DFT-r2SCAN predicts that cubic W (space group Im-3m, no. 229) (compressive loading in the [110] direction, uniaxial stress state) has a smallest tungsten–tungsten separation at maximum stress between atoms that were neighbours at zero strain of 2.6 Å and a longest W–W bond length at peak stress (bonds as defined in the unstrained crystal) of 3.36 Å.